{"formula": "α-cristobalite SiO2(101) with 4.9 Q3 silanols (single Si-OH) per nm²", "case": "reaction O-W(NtBu)2(NMe2)* + H2O → O-W(NtBu)2(OH)* + HNMe2 (co-reactant's ligand exchange; following O-H* + W(NtBu)2(NMe2)2 → O-W(NtBu)2(NMe2)* + HNMe2; the grafted W is bonded to one O of the surface), 1.63 nm² supercell", "xc": "HSE06-D3(BJ)//r2SCAN+rVV10", "remark": "not checked against measurements", "precursor-state adsorption energy before reaction (negative = bound) [eV]": -0.73, "E(separated products) − E(separated reactants) [eV]": 0.18, "E_rxn at the most stable site found (separated products vs. separated reactants) [eV]": 0.02, "reaction energy to the adsorbed product state, referenced to the separated reactants, before desorption [eV]": -0.70, "desorption energy E_des (gaseous product) [eV]": 0.88}
{"formula": "the aqueous cleavage of the Zr-O bond of Zr(OH)2F-OZr(OH)3 (a cluster model of ZrO2) by HF2⁻", "case": "3 further explicit waters, etchant at 1 mol/L, a path on which the metal first binds the new group", "xc": "B3LYP-D4/C-PCM", "remark": "this method missed its lab check; the metal has fewer neighbors than in many solids, so may react far more easily than its film; the metal may hold too few waters; ωB97M-V's barriers on metals are below measured ones; forms with a further bridge, which can be much lower, were left out", "free energy rise between the two structures that determine the ωB97M-V barrier (25 °C) [kJ/mol]": 58.2}
{"formula": "O_Se in a puckered SnSe single layer without substrate", "xc": "rev-vdW-DF2", "remark": "a lower bound, as the guest's own compounds aren't counted; not checked against measurements", "formation energy at q = 0 under tin-rich conditions with O2 gas as the oxygen source [eV]": -2.07, "formation energy at q = 0 under selenium-rich conditions with O2 gas as the oxygen source [eV]": -1.38}
{"formula": "surface reaction Mo(CO)6(ads) → Mo(CO)5(ads) + CO(ads) on Mo(110) at an initial CO coverage of 9.1 nm⁻²", "case": "supercell area of 1.75 nm²", "xc": "harmonic transition-state theory on RPBE//rev-vdW-DF2", "remark": "may be too fast, as any rise to the separated fragments isn't counted", "log10 of the reactive sticking coefficient at 300 °C, neglecting site blocking by the layer": -20.2}
{"formula": "gas-phase dissociative electron attachment e⁻ + Hf(OMe)4(NCMe) → Hf(OMe)3(NCMe)⁻ + OCH3", "case": "NCMe: acetonitrile", "xc": "r2SCAN-D4//ωB97X-D3(BJ)", "remark": "not checked against measurements", "thermodynamic threshold (T = 0 K) [eV]": 3.42}
{"formula": "aluminum", "sg": "Fm-3m", "case": "point defect B_i, energetically preferred site, B with 6 neighboring Al", "xc": "DFT-r2SCAN", "shortest B-Al interatomic distance [Å]": 2.12, "distance between the B atom and the closest Al site of the perfect lattice [Å]": 1.99}
{"formula": "anatase (titanium dioxide)", "case": "point defect Ir_Ti, dopant-favourable growth limit, (Δμ_Ir, Δμ_Ti) = (-0.66, -7.8) eV with respect to the elements", "xc": "r2SCAN with HSE06 band edges", "remark": "an unsure finite-size correction; not checked against measurements", "defect formation energy at the valence band maximum (q = +5) [eV]": -4.17}
{"formula": "CaGa", "sg": "Cmcm", "case": "r2SCAN structure, axes a < c < b", "xc": "r2SCAN with spin–orbit coupling", "remark": "the lattice has imaginary phonons at 295 K in one or more functionals", "ρ₀λ product along a (constant mean free path approximation) [×10⁻¹⁶ Ω m²]": 9.49, "resistivity–mean free path product for transport along b, constant-λ approximation [×10⁻¹⁶ Ω m²]": 37.3, "(ρ₀λ)_c, constant mean free path [×10⁻¹⁶ Ω m²]": 32.0, "ρλ product (constant mean free path, from the direction-averaged conductivity) [×10⁻¹⁶ Ω m²]": 18.4}
{"formula": "amorphous In-Ga mixed oxide with a molar In-to-Ga ratio of 1:1", "case": "In atom (neighbours O at 2.08, 2.16, 2.21, 2.21, 2.26 and 2.32 Å; nearest metal Ga at 3.14 Å; 4.16 Å from the defect) at an O vacancy (charge +1; the missing O was bonded to 2 In and 1 Ga; nearest metals In at 2.1 Å, In at 2.3 Å, Ga at 3.3 Å, In at 3.4 Å and In at 3.6 Å)", "xc": "DFT-r2SCAN", "remark": "a learned potential made the glass; it may ionize in a larger cell; this form is never the stable one in HSE06", "s contribution to the local spin moment in the PAW sphere [electrons]": 0.005, "n_p↑ − n_p↓ within the atomic PAW sphere [electrons]": 0.001, "l = 2 spin population in the atom's PAW augmentation sphere [electrons]": 0.000}
{"formula": "ditantalum silicide", "sg": "I4/mcm", "case": "Si_Ta–V_Ta defect complex", "xc": "DFT-r2SCAN", "remark": "this method missed its lab check on diffusion in compounds", "E_f,eff (300 °C, stoichiometric composition) [eV]": 4.72}
{"formula": "amorphous In2O3 (a-In2O3)", "case": "O atom (neighbours In at 2.04 Å (which has 3 O), In at 2.10 Å (5 O), In at 2.27 Å (5 O); 3.08 Å from the defect) at an O vacancy (charge +1; the missing O was bonded to 4 In; nearest metals In at 1.9 Å, In at 2.2 Å, In at 2.2 Å, In at 2.7 Å and In at 4.0 Å)", "xc": "HSE06 on r2SCAN geometries", "remark": "a learned potential made the glass; it may ionize in a larger cell; this form is never the stable one in HSE06", "s contribution to the local spin moment in the PAW sphere [electrons]": 0.005, "n_p↑ − n_p↓ within the atomic PAW sphere [electrons]": 0.051}
{"formula": "a-Al2O3 on a-InGaZnO4", "case": "mean line of the regular Ga atoms inside the amorphous InGaZnO4 in a stack", "xc": "HSE06 ΔSCF", "remark": "one small model of the interface", "offset of the Ga 2p binding energy, referenced to the amorphous InGaZnO4 VBM, from the vacuum-referenced value for GaCl3 vapor [eV]": -11.14}